Compound & Space group & Functional & Lowest optical-branch frequency at the BZ center (negative for an imaginary mode) [cm⁻¹] \\
\hline
hexagonal MgZn5Se6 (magnesium zinc selenide) & P-62m & PET-OMat-S (machine-learned potential) & -138.3 \\
trigonal Hf9Cd3CN2 & P-3m1 & SevenNet-0 (machine-learned potential) & 38.17 \\
rhombohedral ZnAlNSe & R3m & PBEsol & 94.63 \\
hexagonal Hf4GaGeB2 & P-6m2 & PET-MAD-S 1.6 (machine-learned potential) & 57.20 \\